First-principles data

Compound  Space group  Theory  Remark  Mixing energy relative to Ni₈GeSi₃ and Pt₈GeSi₃ in the Pm structure [meV/atom]
ordered NiPt₃Ge₀.₅Si₁.₅  Pm, no. 6  DFT-LDA  doubtful: the cell and its end members may not have kept one structure  48.01